crystal, space group, system, functional, result
smithsonite (zinc(II) carbonate), R-3c, Cu dopant on a Zn site, r2SCAN with HSE06 band edges, unpaired electrons (charge +1) 2; unpaired electrons (charge 0) 1; unpaired electrons (charge -1) 0.00
NiCu2SiO5(001) surface, C2/m, "Cu termination above 2 O, from the bulk band edges", HSE06, ionization energy 6.7 eV